Simulation summary

r2SCAN+rVV10 predicts that C2H8Cl3CuN (#2) has a hole mass (along a) of 6.9 m_e.
r2SCAN+rVV10 gives VN3S2Cl2 (#2) a hole mass (at 18° from b) of 2.8 m_e, a hole mass (at 14° from [111]) of 3.5 m_e and a hole mass (at 21° from [10−1]) of 9.0 m_e.
r2SCAN+rVV10 predicts that C11H12N2O3S (P-1) has a hole mass (along b) of 4.7 m_e.
r2SCAN+rVV10 gives ordered AgInTe1.5Se0.5 (#5) a hole mass (at 2° from a) of 0.33 m_e, a hole mass (along b) of 0.63 m_e and a hole mass (at 2° from the normal to the ab plane) of 0.68 m_e.
r2SCAN+U gives YScCr2O6 (#146) a hole mass (in the ab plane) of 9.7 m_e and a hole mass (along c) of 41 m_e.
r2SCAN+rVV10 predicts that Tl2PbBe2F8 (#166) has a hole mass (in the ab plane) of 4.1 m_e and a hole mass (along c) of 5.4 m_e.
r2SCAN+rVV10 predicts that Ba2MgHfS5 (#36) has a hole mass (along b) of 0.98 m_e, a hole mass (along c) of 2.0 m_e and a hole mass (along a) of 2.7 m_e.
r2SCAN+rVV10 predicts that CH5NaO6P2 (#14) has a hole mass (along b) of 2.5 m_e and a hole mass (at 8° from the normal to the bc plane) of 28 m_e.
r2SCAN+rVV10 predicts that MgAs2Te4 (#166) has a hole mass (in the ab plane) of 0.62 m_e and a hole mass (along c) of 2.6 m_e.
r2SCAN+rVV10 gives Er(IO3)3·2H2O (#2) a hole mass (at 13° from [1−11]) of 5.0 m_e, a hole mass (at 8° from [1−1−1]) of 6.6 m_e and a hole mass (at 16° from [110]) of 20 m_e.
DFT (r2SCAN) gives Rb6Si2O7 (#14) a hole mass (at 6° from c) of 3.5 m_e, a hole mass (along b) of 4.4 m_e and a hole mass (at 6° from the normal to the bc plane) of 14 m_e.
r2SCAN+rVV10 gives C11H16BrClNOPt (#2) a hole mass (at 4° from [110]) of 23 m_e.
r2SCAN+U gives KW3Cl9 (P-31m) a hole mass (in the ab plane) of 7.3 m_e and a hole mass (along c) of 4.9 m_e.
DFT (r2SCAN) gives TiO2 (#60) a hole mass (along b) of 2.3 m_e, a hole mass (along a) of 3.0 m_e and a hole mass (along c) of 13 m_e. Experimentally, TiO2 (anatase, I41/amd) has a hole mass of 0.8 m_e and a hole mass of 0.8 m_e (298 K).
r2SCAN+rVV10 gives CsHgIBr2 (P21/m) a hole mass (along c) of 0.61 m_e, a hole mass (normal to the bc plane) of 3.7 m_e and a hole mass (along b) of 20 m_e.
r2SCAN+rVV10 predicts that ScInGeBr6 (P312) has a hole mass (in the ab plane) of 1.1 m_e and a hole mass (along c) of 3.3 m_e.